Simulation summary

formula; space group; system; method; average nearest-neighbour interatomic distance [Å]; minimum first-shell distance around Sc [Å]; largest Sc–ligand distance in the first coordination shell [Å]
Y2Sc5N7; Immm, No. 71; +1.5% shear deformation between [010] and [001]; GGA-PBEsol; 2.254; 2.218; 2.325